Computed values

- an O vacancy near the interface of monoclinic ZrO2(001) on amorphous SiO2, 4.6 Å into the amorphous SiO2 from interface 2, at a site bonded to 2 Si: HISS (remark: one site in one model; not converged with the cell's size; the same calculation in HSE06 missed its lab check) effective correlation energy U for defect charge q = +1 -1.60 eV
- short-circuited Mo(111)/Hf$_{0.5}$Zr$_{0.5}$O$_{2}$(001)/Mo(111) capacitor with a polar Pca2_1 film, MFM stack with abrupt interfaces, single-domain ordered-alloy FE of 8 cation layers, BCC molybdenum strained to the FE lattice, P counted from nonpolar cubic fluorite: TASK on r2SCAN+rVV10 geometries (remark: the same calculation in r2SCAN+rVV10 missed its lab check; the electrode is strained by up to 6.3%; an electrode reconstructed; includes any change in the interface's bonding) ferroelectric modulation of the electron barrier height (polarisation away from minus towards the electrode) -1.22 eV
- gaseous Ru(chd)(CO)2, name: dicarbonyl(1,3-cyclohexadiene)ruthenium: G0W0@ωB97X-D3(BJ)//ωB97X-D3(BJ) (remark: not checked against measurements) BE of occupied level 1 (levels counted from the highest, degeneracies grouped) 8.0 eV, BE of occupied level 2 (levels counted from the highest, degeneracies grouped) 8.4 eV, BE of occupied level 3 (levels counted from the highest, degeneracies grouped) 8.5 eV, BE of occupied level 4 (levels counted from the highest, degeneracies grouped) 8.8 eV, BE of occupied level 5 (levels counted from the highest, degeneracies grouped) 9.7 eV, BE of occupied level 6 (levels counted from the highest, degeneracies grouped) 11.3 eV
- Ga at the coincidence boundary between Mo (001) and TiN (001), interfacial solute density of one atom per 0.79 nm², 8:9 surface cells in coincidence at 45°, TiN side strained by -0.7% and -0.7%: DFT (r2SCAN) (remark: not checked against measurements; an idealized interface, with no sites tried inside the TiN) energy change on moving the solute from a substitutional site in bulk Mo to the most stable segregation site -1.64 eV